Calculated properties

indium copper cobalt antimonide In$_{3}$Cu$_{2}$Co$_{2}$Sb$_{3}$ (space group No. 156) by MACE-MPA-0 (machine-learned potential) -> elastic constant C$_{44}$ 32.78 GPa, Poisson's ratio from the Hill-averaged bulk and shear moduli 0.340, longitudinal sound velocity v$_{l}$ (polycrystalline) 3.623 km s⁻¹, polycrystalline transverse sound velocity 1.785 km s⁻¹, Debye temperature from elastic constants 220.1 K
AlC$_{2}$Mo$_{2}$Ti MAX phase by DFT (PBEsol) -> elastic constant C$_{44}$ 163.0 GPa, Poisson's ratio from the Hill-averaged bulk and shear moduli 0.249
strontium ruthenium nickel silicide SrRuNiSi$_{2}$ (space group No. 119) by MACE-MPA-0 (machine-learned potential) -> elastic constant C$_{44}$ 62.98 GPa, Poisson's ratio from the Hill-averaged bulk and shear moduli 0.207, longitudinal sound velocity v$_{l}$ (polycrystalline) 4.905 km s⁻¹, polycrystalline transverse sound velocity 2.981 km s⁻¹, Debye temperature from elastic constants 376.3 K
La-Au-Ga compound La$_{3}$AuGa$_{2}$ (space group No. 123) by PET-MAD-S 1.6 (machine-learned potential) -> elastic constant C$_{44}$ 17.31 GPa, Poisson's ratio from the Hill-averaged bulk and shear moduli 0.396, longitudinal sound velocity v$_{l}$ (polycrystalline) 3.005 km s⁻¹, polycrystalline transverse sound velocity 1.248 km s⁻¹, Debye temperature from elastic constants 140.7 K